Calculated properties

A tin atom occupying a titanium lattice site (Sn(Ti)) in hexagonal TiMoN2 [#187] (1 in 9) was studied in PET-OMAD-S (machine-learned potential), where its substitution energy E_sub equals 5.9 eV.